DFT results

Calculations on a (110) slab of HgS (mercury sulfide) (about 12 Å thick, with Se for the outermost S) with PBEsol yield an electron affinity (EA) of 4.97 eV.

Calculations on the (11-20) surface of wurtzite GaAs (P63mc) (6.0 Å film) with HSE06@PBE yield an electron affinity (EA) of 4.24 eV. As measured, GaAs (F-43m) has an electron affinity of 4.07 eV (p-type).

With PBEsol+D3, we obtain for the (1 0 0) tetragonal AlB2N3 surface (I-4m2) (4.1 Å film) an electron affinity (EA) of 5.31 eV.

With PBE+D3(BJ), we obtain for the (1 1 0) surface plane of tiemannite (mercury selenide) (6.6 Å film) an electron affinity (EA) of 4.68 eV.

Calculations on a 2D slab of tetragonal SiS2 (silicon disulfide) (P42/nmc) (4 layers) with rSCAN yield an electron affinity (EA) of 4.00 eV.

Calculations on a neutral Te vacancy (next to 3 Bi) in a sheet of ordered BiSbSe1.5Te1.5 (20-atom cell) with HSE06@PBE (remark: doubtful) yield an electron affinity (EA) of 4.52 eV.

Calculations on the (1 1 0) surface plane of cubic CaHF (calcium hydride fluoride) (F-43m) (9.7 Å film) with HSE06@PBE yield an electron affinity (EA) of 0.79 eV.

With HSE06@PBE, we obtain for the (1 1 0) tetragonal ordered Sn0.5Ge0.5O2 surface (I41md) (9.2 Å film) an electron affinity (EA) of 6.06 eV.

With PBE, we obtain for the (11-20) surface of MgCdTe2 (P3m1) (9.1 Å film) an electron affinity (EA) of 3.43 eV.

With HSE06@PBE, we obtain for the (1 0 0) orthorhombic ordered In0.5Al0.5N surface (Pmn21) (4.9 Å film) an electron affinity (EA) of 4.16 eV.

With RPBE, we obtain for the (1 1 0) tetragonal ordered CdS0.5Se0.5 surface (P4/mmm) (10.9 Å film) an electron affinity (EA) of 4.72 eV.

Calculations on the (0 0 1) monoclinic ordered Ge0.5Si0.5O2 surface (P21) (21.4 Å film) with optB88-vdW yield an electron affinity (EA) of 5.73 eV.

Calculations on the (0001) hexagonal germanium dioxide surface (5.8 Å film) with LDA yield an electron affinity (EA) of 6.54 eV.

Calculations on the (1 1 0) zinc blende Si0.5Ge0.5 surface (11.7 Å film, hydrogen-capped) with rSCAN yield an electron affinity (EA) of 3.46 eV.

With r²SCAN+SOC, we obtain for a 2D slab of monoclinic SnPtSe4 (C2/m) (2 layers) an electron affinity (EA) of 4.85 eV.

Calculations on a 2D slab of HfS2 (hafnium disulfide) with PBEsol yield an electron affinity (EA) of 5.22 eV.

Calculations on the (0 1 0) orthorhombic distrontium silicide surface (10.3 Å film) with PBEsol yield an electron affinity (EA) of 2.51 eV.

Calculations on the (0 1 0) cryolite-type Na3ScCl6 surface (7.2 Å film) with RPBE yield an electron affinity (EA) of 3.08 eV.

Calculations on the (1 0 0) tetragonal GeSc2Te4 surface (I-4m2) (8.9 Å film) with PBEsol yield an electron affinity (EA) of 4.35 eV.

Calculations on the (1 1 1) surface plane of cubic LaB6 (lanthanum hexaboride) (Pm-3m) (4.8 Å film) with PBEsol yield an electron affinity (EA) of 3.95 eV.

With PBEsol, we obtain for the (0 1 0) monoclinic ordered In0.25Al0.75N surface (Cm) (4.8 Å film) an electron affinity (EA) of 4.14 eV.

With PBEsol, we obtain for the (11-20) rhombohedral ordered YSc0.5In0.5N2 surface (R-3m) (6.7 Å film) an electron affinity (EA) of 2.60 eV.

Calculations on a 2D slab of trigonal HfSSe (P3m1) (5 layers) with PBE (remark: doubtful) yield an electron affinity (EA) of 5.50 eV.

Calculations on a sheet of Zn2PI (R3m) (1 layer) with PBE+D3(BJ) (remark: doubtful) yield an electron affinity (EA) of 2.76 eV.

With HSE06, we obtain for the (1 1 0) surface plane of cubic PbCl2 (lead chloride) (Fm-3m) (9.8 Å film) an electron affinity (EA) of 2.94 eV.

With r2SCAN, we obtain for the (11-20) rhombohedral ordered Sn0.25Si0.25Ge0.5 surface (R3m) (4.1 Å film, hydrogen-capped) an electron affinity (EA) of 2.94 eV.

With PBEsol, we obtain for the (1 0 0) tetragonal KLiZnS2 surface (I-4m2) (5.9 Å film) an electron affinity (EA) of 3.12 eV.

With LDA, we obtain for a sheet of In2SeS (P-3m1) (3 layers) (remark: doubtful) an electron affinity (EA) of 4.86 eV.

Calculations on the (11-20) rhombohedral ordered Mg0.5Zn0.5O surface (R3m) (8.2 Å film) with PBE yield an electron affinity (EA) of 3.61 eV.

With PBE, we obtain for the (0 0 1) triclinic Na2LiNi3O6 surface (P-1) (6.2 Å film) an electron affinity (EA) of 3.11 eV.

With PBE, we obtain for the (11-20) surface plane of rhombohedral CsSbF6 (cesium hexafluoroantimonate) (R-3) (4.1 Å film) an electron affinity (EA) of 3.98 eV.

Calculations on a sheet of Ge4Se3Te with HSE06 yield an electron affinity (EA) of 3.19 eV.